DFT results

| Formula | Space group | System | Theory | Energy relative to the Pm ordering with 35% unlike pairs [meV atom⁻¹] |
|---|---|---|---|---|
| W4S5Se3 | Pm | Pm order with 45% unlike pairs | PBE+D3(BJ) | -4.662 |